First-principles data

formula	space group	case	theory	remark	result
Cu₃O₂F₂	P2₁/c	(010) slab, 12.0 Å thick	MS-B86bl	doubtful: it includes the strain energy of another functional's geometry	surface energy 0.55 J/m2
Mg2YAg	F-43m	(110) surface, 5.0 Å film	DFT-PBEsol	-	density of states within about 0.2 eV of the Fermi level 0.872 states/eV per atom
TaMnB₄	P6/mmm	point defect Cr_{Mn}, on 1 of 8 sublattice sites	SOGGA	doubtful: it includes the strain energy of another functional's geometry	substitution energy -0.17 eV
AgCuIn₂Se₄	I4̄2m	point defect Sb_{Se}, on 1 of 16 sublattice sites	DFT-r2SCAN	-	lattice constant a 5.949 Å; lattice constant c 11.98 Å; mean distance from the doped site to its 4 nearest neighbours 2.684 Å; change in volume per atom 1.065 %